| Compound | Case | Functional | Remark | ε(+2/+1) − E_VBM, a-InGaZnO4 [eV] |
|---|---|---|---|---|
| O vacancy decorated with 2 H near the interface of amorphous SiO2 on amorphous InGaZnO4 (model no. 2) | 2.3 Å from interface 1 on the amorphous InGaZnO4 side | r2SCAN meta-GGA | one site in one model; one charge is only metastable; the glass itself may hold the carrier; the same calculation in HSE06 missed its lab check | 2.46 |